## quaternary Heusler CrFeCoGe
SevenNet-0 (machine-learned potential) results
bulk modulus: 204 GPa

## AgCdHgAlTe4 [I-4]
PET-MAD-S 1.6+D3(BJ) (machine-learned potential) results
bulk modulus: 45 GPa